Calculated properties

* reaction MoO2(acac)2* → MoO2(CH3C(O)CHC(CH2)O)(acac)* + H* on Mo(321) precovered with 5.4 CO per nm², 1.67 nm² cell, acac: acetylacetonate: harmonic transition-state theory on RPBE//rev-vdW-DF2 (remark: the surface itself rearranges; the layer rearranges into a higher form than its reference, and a lower one may exist; may be too fast, as any rise to the separated fragments isn't counted) log10 of the forward rate constant in s⁻¹ (200 °C) 1.7, log10 of the forward rate constant in s⁻¹ (300 °C) 3.7, log10 of the forward rate constant in s⁻¹ (400 °C) 5.1, log10 of the reaction probability per collision from the gas (300 °C, if the layer doesn't block it) -8.2
* zinc-blende GaAs [F-43m], Ti on Ga's site, charge -1, 2 unpaired electrons, no free-carrier scattering, 1e20 defects/cm³: HSE06 (partly with r2SCAN force constants) + T-matrix and Boltzmann transport (remark: the same calculation in r2SCAN missed its lab check on dopants that give free carriers; the defect's scattering is probably a little low; leaves out scattering by the defect's spin or reorientation; from a small supercell, whose images affect the defect strongly) lattice thermal conductivity at 300 K (free paths limited by boundaries to 20 nm) 6.31 W/(m K), lattice thermal conductivity at 300 K (free paths limited by boundaries to 100 nm) 12.8 W/(m K), lattice thermal conductivity at 300 K (free paths limited by boundaries to 1000 nm) 22.1 W/(m K)
* A-La2O3, vanadium on the La site, spin magnetic moments of 1 and 2 μB in charge states +1 and 0, respectively: HSE06 transition level above valence band (+1/0) 3.03 eV, transition level below conduction band (+1/0) 2.21 eV
* amorphous phase of In-Ga-Zn-O with 5:1:6 cation stoichiometry, Zn atom (bonded to 4 O; 2.90 Å from the defect) at interstitial H (charge -1; as a hydroxyl; nearest metals Zn at 2.3 Å, Zn at 2.4 Å, Zn at 2.5 Å, In at 2.5 Å and Zn at 2.8 Å): HSE06 on r2SCAN geometries (remark: such values missed their lab check; a learned potential made the glass; it may ionize in a larger cell; metals trap two of the electrons, and in HSE06 such forms are almost never as stable as charge +1) quadrupole coupling C_Q of ⁶⁷Zn 28.6 MHz
* gas-phase dissociative electron attachment e⁻ + In(NHMe)3 → In(NHMe)2 + NHMe⁻: CCSD(T)//ωB97X-D3(BJ) (remark: not checked against measurements) thermochemical threshold energy at 0 K 2.30 eV
* amorphous Al2O3 with 7.2 OH per nm², Mo atom (bonded to 4 N) of intact adsorbed Mo(NtBu)2(NMe2)2, coverage 0.45 per nm²: r2SCAN on r2SCAN+rVV10 geometries (remark: one small patch, and a learned potential made the glass; the surface is metastable, as it has a lower form; at best metastable, as a reacted form is lower; a bond of the surface opens) Bader charge of Mo (ground state) 2.18 e, Bader charge of Mo (with the core hole, counting its charge) 1.83 e, adsorbate's gain of Bader electrons with the core hole (which overstates the charge transfer) 0.10
* monoclinic HfO2 [P21/c], Sc on Hf's site next to interstitial Cu, net spin 1 μB at charge +1 and 0 μB at charge 0: HISS mass-weighted displacement ΔQ between the charge states (+1/0) 5.43 amu^½ Å, largest displacement of an atom between the charge states (+1/0) 0.57 Å
* rhodium (100) surface, bare before adsorption, with 3.5 × 10¹⁴ H atoms/cm² adsorbed, reaction 1/2 H2(g) → H(surface), cell area 1.15 nm²: RPBE//r2SCAN+rVV10 (remark: r2SCAN+rVV10 missed its lab check) mean reaction energy (from zero up to this coverage) -0.36 eV, mean reaction energy (from 0.9 per nm² up to this coverage) -0.37 eV
* gaseous PO2Br, name: bromodioxophosphorus: G0W0@ωB97X-D3(BJ)//ωB97X-D3(BJ) binding energy of occupied level 1 (counted from the highest, with levels of like energy grouped) 12.0 eV, binding energy of occupied level 2 (counted from the highest, with levels of like energy grouped) 12.7 eV, binding energy of occupied level 3 (counted from the highest, with levels of like energy grouped) 13.1 eV, binding energy of occupied level 4 (counted from the highest, with levels of like energy grouped) 13.1 eV, binding energy of occupied level 5 (counted from the highest, with levels of like energy grouped) 13.5 eV, binding energy of occupied level 6 (counted from the highest, with levels of like energy grouped) 15.5 eV
* adsorbate cyclo[C(CHCH3)CHCHCHCH] on a CoSi2(110) slab with Co and Si both in the terminating layer: rev-vdW-DF2 zero-point energy change on adsorption 0.03 eV, net Bader charge on the adsorbate -2.30 e, work function change on adsorption (one adsorbate per 1.21 nm²) -0.73 eV, highest harmonic wavenumber of the adsorbate 3028 cm-1
* self-trapped holes (a peroxide at charge +2) in amorphous Ga-Zn oxide (Ga:Zn = 1:5), average over sites at the VBM: HISS (remark: a learned potential made the glass; not checked against measurements, and a related check on crystals missed) transition level above valence band (+2/0) 1.14 eV
* SiO2(101) (α-cristobalite, 4.9 single silanols/nm²), band of the bend of OH bonded to Hf and Si (one mode per cell) at the reacting site after the step O-Hf(NEtMe)(OH)2* + H2O → O-Hf(OH)3* + HNEtMe (earlier: Hf(NEtMe)4 binds at O-H and loses NEtMe as HNEtMe, then H2O replaces the grafted group's NEtMe with OH, releasing HNEtMe (twice)), simulation cell of 1.6 nm²: r2SCAN+rVV10 (remark: not checked against measurements; the product may have lower forms) infrared intensity (per cell, field normal to the surface) 5.3 km/mol
* Zn/Ge co-substituted wurtzite GaN with cation-site fractions of 12.5% Zn and 12.5% Ge, single-domain, fully relaxed Ga36Zn6Ge6N48 supercell, one special quasi-random structure: r²SCAN (remark: the same calculation in r2SCAN+rVV10 missed its lab check) piezoelectric constant d33 2.4 pm/V, piezoelectric constant d31 -1.3 pm/V, piezoelectric constant d15 -3.0 pm/V, piezoelectric constant d33,f of a clamped film (along c) 1.74 pm/V
* adsorbate-free rutile-type TiO2(110), ordered monolayer of the carboxylic acid C13H10O2 (R-COOH → RCOO* + H*, R = biphenyl-4-yl, H* on a surface anion), grafting density 5.23 molecules/nm², 2 per simulation cell: optB88-vdW on rev-vdW-DF2 geometries (remark: this kind of calculation missed its lab check; sensitive to the slab's thickness; such changes were mostly too negative; not every molecule is bonded to the surface; protons moved, so the layer isn't quite the equation's product) change in work function on coating (the step in the vacuum level, with no band bending) -2.51 eV
* monolayer MoS2, with one top S in 16 missing, reaction TiCl4 → TiCl3* + Cl* (dissociative adsorption), 1.40 nm² cell: rev-vdW-DF2//r2SCAN+rVV10 (remark: not checked against measurements; its electronic state is in doubt) reaction energy (from the separated reactants to the product) 0.43 eV
* reactant complex of the gas-phase abstraction Hf(N(CH3)2)3Cp + CH3 → Hf(CH3NCH2)(N(CH3)2)2Cp + CH4, multiplicity: doublet: ωB97X-D3(BJ) entropy at 298 K and 1 bar relative to the separated reactants -113.7 J/(mol K), total Hirshfeld charge on the first reactant's atoms -0.02 e, net spin population on the first reactant's atoms 0.04
* single hydrogen atom at an oxygen vacancy site in amorphous In-Ga-Sn oxide, cation ratio In:Ga:Sn = 4:1:1, site-averaged value: r²SCAN (remark: a learned potential made the glass; not checked against measurements) reaction energy per H of filling the vacancy from H2 gas (negative if favourable) (charge 0 when empty and +1 when filled, Fermi level at the conduction band minimum) -0.71 eV, reaction energy per H of filling the vacancy from H2 gas (negative if favourable) (charge +2 when empty and +1 when filled, Fermi level at the conduction band minimum) -0.05 eV
* cubic ZrN [Fm-3m], stretched along [111] with all other stress components relaxed to a constant 8 GPa hydrostatic pressure, stress and strain in excess of their hydrostatic values: r²SCAN (remark: past the first instability in r2SCAN) transverse strain (perpendicular to the load and to [1-10], at 22.5% tensile strain) -4.4 %, transverse strain (perpendicular to the load and to [1-10], at 25% tensile strain) -4.6 %, transverse strain (perpendicular to the load and to [1-10], at 27.5% tensile strain) -4.7 %, transverse strain (perpendicular to the load and to [1-10], at 30% tensile strain) -4.9 %, transverse strain (perpendicular to the load and to [1-10], at 32.5% tensile strain) -5.0 %, transverse strain (perpendicular to the load and to [1-10], at 35% tensile strain) -5.0 %
* a shorted capacitor of polar (Pca21) ZrO2 (001) between Mo(110) electrodes, 8 cation planes thick, bcc Mo strained to fit the film, abrupt single-domain model, polarization counted from cubic fluorite, with 1/2 N added for each outermost cation at its top interface: RPBE on r2SCAN+rVV10 geometries (remark: not checked against measurements) difference between the polarities in the two interfaces' mean electron barrier (polarized up minus down) -0.33 eV, energy difference between the polarities (polarized up minus down) 0.09 J/m²
* reaction Zr(N(CH3)2)* → Zr* + N(CH3)2* on Al-terminated D023-ZrAl3(110): r2SCAN+rVV10//rev-vdW-DF2 (remark: the same calculation in rev-vdW-DF2 missed its lab check; the barrier may be too low, as DFT didn't follow the whole path; an earlier saddle may be higher) activation barrier from the adsorbed reactant 1.06 eV
* solid Ca(C11H21N2)2 (C11H21N2 has SMILES CC(=CC(C)=NC(C)C)[N-]C(C)C), 6 formula units per primitive cell of the C2/c molecular crystal: rev-vdW-DF2 mean Ca-N bond length 2.362 Å, shortest intermolecular H-H contact 2.15 Å, shortest intermolecular C-H contact 2.72 Å, shortest intermolecular C-C contact 3.52 Å
* interstitial O at the (11-21)[1-100] symmetric tilt grain boundary in hcp Ti, GB coverage: 1 O/(0.25 nm²), loading: tension along the GB normal, T: 0 K, lateral lattice: fixed, bicrystal: 36 sites, min. width: 5.1 Å, GB spacing: 13 Å: RPBE (remark: not checked against measurements; a lower structure of the boundary may exist; the cell's two boundaries interact; the boundary hardly binds this guest, so it's unlikely to reach this coverage; the boundary with O gave way in part first, so it may depend much on the loading steps; too small to tell from the scatter between runs) change in the ideal tensile strength from the clean boundary's -4.0 %
* HfZrO4 [Pc], (H_{i}–La_{Zr}) defect complex, polar orthorhombic phase, Hf and Zr in alternate (001) planes, charge -1, spin 1/2, about C1 symmetry, nucleus: La with 8 O at 2.21 to 2.93 Å and 1 H at 2.94 Å, part of the defect, 4.03 Å from the atom with the most spin: PBEsol on HSE06 geometries (remark: this charge is never the stable one) net spin on the atom (in its Voronoi cell) 0.003 electrons
* reaction SiH3N(CH3)2* → N(CH3)2* + SiH3* on Si-terminated tetragonal WSi2(112) precovered with 14.5 F per nm², A = 1.24 nm²: harmonic transition-state theory on r2SCAN+rVV10//rev-vdW-DF2 (remark: the same calculation in rev-vdW-DF2 missed its lab check on clean surfaces' barriers; the layer has a lower arrangement that the search missed; the barrier may be too high, as the path starts above the reactants' lowest state; the surface itself rearranges; the layer rearranges into a higher form than its reference, and a lower one may exist; may include a further rebuilding of the surface; may be too fast, as any rise to the separated fragments isn't counted) log10 of the reaction probability per collision from the gas (300 °C, if the layer doesn't block it) -20.7
* As vacancy with extra F near the As-terminated In0.5Ga0.5As(001)/Al2O3 interface, in the In0.5Ga0.5As, 1.1 Å away from interface 1 with Al2O3, top (001) face, arsenic termination: TASK (remark: one site in one model; shallow levels aren't counted) stable charge with the Fermi level at the VBM of In0.5Ga0.5As 2 e, stable charge with the Fermi level at the CBM of In0.5Ga0.5As 0.00 e
* slab model of the orthorhombic Pca21 ZrO2 (001) surface (free-standing, 6 cation layers), polar axis along c, 1×2 supercell (53 Å²) with 2 OH⁻ adsorbed on the positive surface and 2 H⁺ on the negative surface, 1 Be substituting for Zr and 1 oxygen vacancy, dopants in the outermost cation layer of the positive polar surface: one-shot HSE06 on r2SCAN+rVV10 orbitals and geometries (remark: not checked against measurements; includes a lasting rearrangement of the host; sensitive to the arrangement of H; the k-mesh can miss a band edge) ionisation energy (polarization's positive face) 7.58 eV, ionisation energy (polarization's negative face) 6.46 eV, electron affinity (polarization's positive face) 2.41 eV, electron affinity (polarization's negative face) 1.30 eV, calculated band gap (counting any surface states) 5.17 eV
* reaction SiH4* → SiH3* + H* on Ni/Si-terminated NiSi(111) with 1.9 dmap (1-dimethylamino-2-propoxide) per nm² preadsorbed, 1.54 nm² cell, dmap: 1-dimethylamino-2-propoxide: optB88-vdW//rev-vdW-DF2 (remark: the same calculation in rev-vdW-DF2 missed its lab check on clean surfaces' barriers; the layer has a lower arrangement that the search missed; it binds differently on the clean surface; the clean surface's cell may differ in width; the clean surface's value is doubtful) energy of the transition state less that on the clean surface, both relative to the gas 0.06 eV
* amorphous indium zinc oxide with an atomic In:Zn ratio of 1:2, In atom (bonded to 6 O at 2.07 to 2.47 Å), quenched, defect-free, sample ID 3: HSE06 on r2SCAN geometries (remark: such values missed their lab check, which had only other elements; a learned potential made the glass) quadrupole coupling C_Q of ¹¹⁵In 361 MHz
* SiO2/GaN stack with interfaces on the polar GaN faces, added F atom (bonded to 2 Ga at 2.08 to 2.13 Å with an angle of 114°; 1.4 Å into the GaN from the interface at the Ga face (0001) of GaN) at an N vacancy with added F (charge +2; 1.4 Å into the GaN from the interface at the Ga face (0001) of GaN) in a stack: r2SCAN ΔSCF on HSE06 geometries (remark: atoms' shifts narrowly missed their lab check; one small model of the interface) core-level F 1s binding energy (from the valence band maximum of GaN, calibrated to one measured line) 685.47 eV
* gas-phase dissociative electron attachment e⁻ + WCl5(NHtBu) → WCl4(NHtBu) + Cl⁻: PBE0-D3(BJ)//ωB97X-D3(BJ) (remark: not checked against measurements) thermochemical threshold energy at 0 K -1.51 eV
* a-HfAl2O5, one Ne atom, at one cell's bottleneck, in a ring of 3 Al, 1 Hf and 4 O atoms, centred 2.01 Å from the nearest atom of the undisturbed glass, closest contact Ne to O 2.18 Å: r2SCAN+rVV10 (remark: a learned potential made the glass; bonds of the glass change) length of the hop over the barrier 4.6 Å, largest net move of an atom of the glass in the hop over the barrier 0.7 Å, barrier of that single hop from its shallower side (at coarser settings) 1.70 eV, barrier of that single hop from its deeper side (at coarser settings) 1.74 eV
* third transition state (TS3) on the pathway in which OH⁻ attacks Si(GeH3)(OH)F-GeH3 (a cluster representing SiGe) in water and cleaves its Si–Ge bond, 3 further explicit waters, etchant at 1 mol/L, associative path; at this point: H transfer: ωB97M-V/SMD//B3LYP-D4 intrinsic atomic orbital charge on the central Si 1.60 e, intrinsic atomic orbital charge on the leaving Ge -0.11 e